Computed values

When sodium tin tungsten oxide (Na2SnWO6) (R-3, #148) (-1.5% (0001) biaxial strain) is calculated with HSE06@PBE, the computed energy gap is 4.82 eV.
When Sc2Y2AlN5 (R3m) (+2.25% biaxial strain in the (0001) plane) is calculated with PBEsol (remark: doubtful: the gap is so narrow that the bands may be crossed or inverted), the computed energy gap is 0.07 eV.
When the Zr-Sn compound Zr3Sn (Fm-3m, #225) (+3% [111] uniaxial strain) is calculated with r2SCAN, the computed energy gap is 0.00 eV. Experiment gives unstrained Zr3Sn (A15, Pm-3n) a band gap of 0 eV (a metal, no gap).
When the Na-Li-Bi compound Na3Li3Bi2 (P3m1, #156) is calculated with r2SCAN, the computed energy gap is 0.62 eV.
When mercury beryllium sulfide (HgBeS2) (P3m1, #156) is calculated with HSE06@PBE, the computed energy gap is 1.81 eV.
We ran PBE on cadmium tin oxide (CdSn3O4) (P4mm, #99) (in the unit cell of MgSn3O4) and found that its computed energy gap is 0.30 eV.
When lead gallium oxide (PbGa2O4) (Cc, #9) (-0.75% (001) biaxial strain) is calculated with PBEsol, the computed energy gap is 3.39 eV.
When HgCs2PBr6 (P4/mmm, #123) is calculated with WC, the computed energy gap is 0.00 eV.